DFT results

Si(100)-(2×1), with one OH and one H on each dimer, and every OH on the same side of the row, reaction Si-H* + Ru(tmm)(CO)3 → Si-Ru(CO)3(tmm·H)* (Ru(tmm)(CO)3 = tricarbonyl(trimethylenemethane)ruthenium), 1.18 nm² cell by optB88-vdW//r2SCAN+rVV10 (remark: r2SCAN+rVV10 missed its lab check on barriers; from a constrained structure, not a true saddle) → activation barrier from the adsorbed state 1.68 eV, energy of the transition state with respect to the separated reactants 1.00 eV
Cl-terminated α-cristobalite SiO2(101) (4.9 Cl/nm²), reaction MoCl5 → MoCl4(Cl)* + Cl* (in which the surface's Si-Cl bond parts, with what it took from the surface in brackets), slab cell with a surface area of 1.63 nm² by HSE06-D3(BJ)//r2SCAN+rVV10 (remark: r2SCAN+rVV10 missed its lab check on barriers) → activation barrier from the adsorbed state 1.46 eV, energy of the transition state with respect to the separated reactants 0.92 eV
amorphous HfO2 with 6.7 F per nm², reaction Mo(CO)6 → Mo(CO)5* + CO, 1.19 nm² cell by r2SCAN+rVV10 (remark: this method missed its lab check on barriers; includes a rearrangement of the surface; one patch of a glass that a learned potential made; the slab has a lower form) → activation barrier from the adsorbed state 1.39 eV
hydroxylated monoclinic ZrO2(-111), with 4.5 bridging OH per nm², carrying the product of O-H* + MoOCl4 → O-MoOCl3* + HCl, reaction MoOCl3* + H2 → MoHOCl2* + HCl, 1.33 nm² cell by rev-vdW-DF2//r2SCAN+rVV10 (remark: not checked against measurements) → activation barrier from the adsorbed state 1.30 eV, energy of the transition state with respect to the separated reactants 1.16 eV, energy change of reaction from isolated reactants to adsorbed products 1.08 eV, energy of the separated products relative to the separated reactants 1.19 eV, desorption energy of the gaseous by-product 0.11 eV
amorphous Al2O3 bearing 7.2 fluorine atoms per square nanometer, reaction F* + MoCl5 → Cl* + MoFCl4, slab cell with a surface area of 1.11 nm² by HSE06-D3(BJ)//r2SCAN+rVV10 (remark: r2SCAN+rVV10 missed its lab check on barriers; includes a rearrangement of the surface; one patch of a glass that a learned potential made; other bonds change too; the adsorbed molecule has a nearly broken bond; the slab has a lower form) → activation barrier from the adsorbed state 0.26 eV
clean iridium (111) surface, reaction Ru(EtCp)2 → Ru(EtCp)* + EtCp* (Ru(EtCp)2 = bis(ethylcyclopentadienyl)ruthenium), slab cell with a surface area of 1.02 nm² by rev-vdW-DF2//r2SCAN+rVV10 (remark: r2SCAN+rVV10 missed its lab check on barriers; a higher saddle may lie on the way; crowded by its periodic images; the adsorbed molecule has a nearly broken bond) → activation barrier from the adsorbed state 0.54 eV
La2O3(0001) (hexagonal, hydroxylated, 10.0 OH/nm²), reaction O-H* + Hf(NMe2)4 → O-Hf(NMe2)3* + HNMe2 (Hf(NMe2)4 = tetrakis(dimethylamido)hafnium), slab cell with a surface area of 1.20 nm² by r2SCAN+rVV10 (remark: this method missed its lab check on barriers; a lower path may exist; includes a rearrangement of the surface; other bonds change too; the slab has a lower form; the surface has many forms, and lower ones may exist) → activation barrier from the adsorbed state 0.30 eV
amorphous Si3N4 with 4.3 NH2 and 4.3 NH per nm², reaction [C5H7O2]* + Mo(C6H6)2 → [C5H7O2]Mo(C6H6)* + C6H6 at a full inhibitor layer of acetylacetone (enol) (bound by Hacac + NH2* → C5H7O2* + NH3; 3.4 per nm²), less one molecule per cell,, 1.16 nm² cell by rev-vdW-DF2//r2SCAN+rVV10 (remark: not checked against measurements; from a constrained structure, not a true saddle; its edge-sharing tetrahedra may be unusually reactive; one patch of a glass that a learned potential made; the slab has a lower form) → activation barrier from the adsorbed state 1.25 eV
Ge(100)-(2×1), with one H on each dimer atom, reaction Ge-H* + MoO2Cl2 → Ge-Cl* + MoHO2Cl, 1.28 nm² cell by rev-vdW-DF2//r2SCAN+rVV10 (remark: r2SCAN+rVV10 missed its lab check on barriers) → activation barrier from the adsorbed state 0.76 eV, energy of the transition state with respect to the separated reactants 0.38 eV
amorphous MoO3 surface bearing 4.1 OH groups per square nanometer, a model of the native oxide on Mo metal, reaction Ru(tmm)(CO)3 → Ru(tmm)(CO)2* + CO (Ru(tmm)(CO)3 = tricarbonyl(trimethylenemethane)ruthenium), slab cell with a surface area of 1.46 nm² by optB88-vdW//r2SCAN+rVV10 (remark: r2SCAN+rVV10 missed its lab check on barriers; an approximate top, which may be no true saddle; its electronic state is in doubt; one patch of a glass that a learned potential made) → activation barrier from the adsorbed state 1.40 eV, energy of the transition state with respect to the separated reactants 0.48 eV
bare cubic TaN(100), distorted, reaction Mo(cht)(CO)3 → C10H7MoO3* + H* (by C-H scission, on the surface's metal atoms; Mo(cht)(CO)3 = tricarbonyl(cycloheptatriene)molybdenum), slab cell with a surface area of 1.54 nm² by r2SCAN+rVV10 (remark: this method missed its lab check on barriers; a structure isn't fully relaxed; its electronic state is in doubt; the adsorbed molecule has a nearly broken bond; the ideal slab's distortion is peculiar to this cell) → activation barrier from the adsorbed state 0.93 eV
clean tungsten (110) surface, reaction C2F3O* + H2 → C2HF3O + H* at a full inhibitor layer of CF3COOH (bound by CF3COOH → C2OF3* + O* + ½ H2; 3.4 per nm²), slab cell with a surface area of 1.48 nm² by optB88-vdW//r2SCAN+rVV10 (remark: r2SCAN+rVV10 missed its lab check on layers' densities and losses) → activation barrier from the adsorbed state 0.09 eV, energy of the transition state with respect to the separated reactants 0.11 eV, largest E_a from a path minimum 1.06 eV, energy change of reaction from isolated reactants to adsorbed products -0.34 eV, energy of the separated products relative to the separated reactants 1.66 eV, desorption energy of the gaseous by-product 2.00 eV